compound	symmetry	case	method	wavenumber of the lowest-lying optical phonon at the Brillouin zone centre (negative if imaginary) [cm^-1]
C24H10F24N10Rh2	P-1	at 0.5 GPa	SevenNet-l3i5+D3(BJ) (machine-learned potential)	24.14
intermetallic La2Li3AlSn4	P-4m2	-	PET-OMAD-S (machine-learned potential)	54.23